Q: What does PBEsol ΔSCF on r²SCAN+rVV10 geometries give for a surface Rh atom (bonded to H and 9 Rh; level with the adsorbate-free surface's top heavy atom; one of 4 alike) beside reacted H2Se (split into Se (on Rh) and 2 × H (on Rh)) on bare Rh(111) surface (coverage 1.01 per nm²) (remark: its lab check passed, but had no case like this; other products may be lower)?
A: The core-level Rh 3d5/2 binding energy (from the Fermi level, calibrated to one measured line) is 306.80 eV and the core-level Rh 3d5/2 binding-energy shift (relative to the substrate's own line) is -0.41 eV.